the study of a defect (r2SCAN, along one configuration coordinate) gives Zr incorporated on the As sublattice in tetragonal MgAs2 (space group I4122) a defect emission linewidth (FWHM) at T = 300 K of 0.24 eV and a Huang–Rhys parameter S of the defect center of 8.4.